[r²SCAN+rVV10] SiH2I2 adsorbed on fluorinated wurtzite ZnO(10-10), with 11.9 F per nm², coverage 0.75 per nm², intact (remark: the surface is metastable, as it has a lower form; at best metastable, as a reacted form is lower in r2SCAN+rVV10): sum of the net atomic Bader charges over the adsorbate = 0.12 e, adsorption-induced vacuum level shift = -0.49 eV